Calculated properties

DFT-PBEsol gives Au1 N3 Y4 [R-3m] (remark: the magnetic order is undecided) a net moment of 0.10 μB/atom.

rev-vdW-DF2 predicts that Cl1 Hg1 I2 [P1] has a net moment of 0.00 μB/atom.

DFT-r2SCAN gives Li2 Mg1 O4 Ti1 [Pmn21] a net moment of 0.00 μB/atom.

DFT-r2SCAN gives W3B4 [P-4m2] a net moment of 0.00 μB/atom.

DFT-r2SCAN predicts that Au1 Cd2 Ga1 Te4 [I-42m] has a net moment of 0.00 μB/atom.

DFT-r2SCAN gives B1 Nb1 O4 [I41/a] a net moment of 0.00 μB/atom.

DFT-r2SCAN gives Al1 N3 Ti3 V2 [P4/mmm] a net moment of 0.00 μB/atom.

DFT-r2SCAN predicts that Ba4PbBi3O12 [R-3] has a net moment of 0.00 μB/atom.

r2SCAN+rVV10 gives Ge1 S2 Sr3 [C2/m] a net moment of 0.00 μB/atom.

r2SCAN+rVV10 predicts that Ba7 O16 [I4/mmm] (remark: the magnetic order is undecided) has a net moment of 0.09 μB/atom.

r2SCAN+rVV10 gives Ag1 Au1 Ga2 Te4 [I-4] a net moment of 0.00 μB/atom.

DFT-HSE06 predicts that zirconium orthogermanate [Cmmm] has a net moment of 0.00 μB/atom.

r2SCAN+rVV10 gives monoclinic MnSb2S4 a net moment of 0.00 μB/atom.

r2SCAN+rVV10 gives Ge5 I1 Te4 [I4/mmm] a net moment of 0.00 μB/atom.

DFT-HSE06 predicts that Li2MgS2 [P-3m1] has a net moment of 0.00 μB/atom.

r2SCAN+rVV10 predicts that WSe2 [P-6m2] has a net moment of 0.00 μB/atom.

DFT-PBEsol predicts that O4 Sc7 Y1 [R3m] has a net moment of 0.00 μB/atom.

DFT-r2SCAN gives HoCr6Ge4C [R-3m] (remark: 4f moments left out) a net moment of 0.48 μB/atom.

r2SCAN+U gives Al1 B2 Fe1 O6 [R32] a net moment of 0.00 μB/atom.

DFT-r2SCAN predicts that Al1 F5 Sn1 [P2/c] has a net moment of 0.00 μB/atom.

HSE06+D3 gives Bi2Se2S [R-3m] a net moment of 0.00 μB/atom.

HSEsol predicts that trifluorosulfonium tetrafluoroborate [R3] has a net moment of 0.00 μB/atom.

r2SCAN+U gives Al6 Ni7 O18 Sr1 [P-1] (remark: the magnetic order is undecided) a net moment of 0.06 μB/atom.

DFT-HSE06 gives Fe1 O6 Os1 Pb2 [R3] (remark: the magnetic order is undecided) a net moment of 0.20 μB/atom.

DFT-PBEsol predicts that hafnium disilicide [Fddd] has a net moment of 0.00 μB/atom.

DFT-HSE06 predicts that Cs4B6Sb11 [F23] has a net moment of 0.00 μB/atom.

r2SCAN+rVV10 gives Au5 Li5 Sb1 [P3m1] a net moment of 0.00 μB/atom.

DFT-r2SCAN predicts that Fe1 Ni2 Zn1 [P4/mmm] (remark: the magnetic order is undecided) has a net moment of 0.97 μB/atom.

r2SCAN0 gives Cs2 Hf3 O8 [P21/m] a net moment of 0.00 μB/atom.

DFT-r2SCAN gives PbHfF6 [Cmme] a net moment of 0.00 μB/atom.

DFT-r2SCAN predicts that MoRe3Os4 [P-6m2] has a net moment of 0.00 μB/atom.

DFT-HSE06 gives Ga2 N4 Sn1 Zn1 [I-42m] a net moment of 0.00 μB/atom.